DFT results

TiGe2O6 (P42/mnm); HSEsol; calculated band gap: 3.27 eV
Cu$_{2}$Al$_{2}$TeS$_{3}$ (C2, #5); DFT-HSE06; calculated band gap: 2.38 eV
HfTaAlC (P-6m2, #187); DFT-r2SCAN; calculated band gap: 0.00 eV
Na$_{3}$BeAlSi$_{2}$O$_{8}$ (P2$_{1}$2$_{1}$2, #18); DFT-HSE06; calculated band gap: 6.22 eV